Simulation summary

Compound  Symmetry  experiment  Method  Result
rhombohedral PrYO2F2  No. 160  -  SevenNet-0 (machine-learned potential)  formation enthalpy -3.80 eV per atom
bcc Fe  -  shear modulus 81.4 GPa (293 K), Young's modulus 211 GPa (electrolytic iron), C11 233 GPa (α, single crystal)  r2SCAN+rVV10  electronic DOS in a window of about ±0.2 eV centered on the Fermi energy 0.725 states/eV per atom; average vF 4.479 10⁵ m/s; DOS spin polarization near EF -65.90 %; Voigt–Reuss–Hill shear modulus 70.04 GPa; modulus of elasticity (Hill average) 185.8 GPa; elastic tensor component C11 229.9 GPa